Within B2GP-PLYP-D3(BJ)//ωB97X-D3(BJ), the gas-phase ion-pair dissociation e⁻ + SiFBr → SiBr⁺ + F⁻ + e⁻ (remark: not checked against measurements) is found to have a thermochemical threshold at 0 K of 10.08 eV.
the gas-phase ion-pair formation e⁻ + IrCp(CO)(PMe3) → IrCp(PMe3)⁻ + CO⁺ + e⁻ was studied in ωB97M-V//ωB97X-D3(BJ) (remark: not checked against measurements), where its thermochemical threshold at 0 K equals 16.54 eV.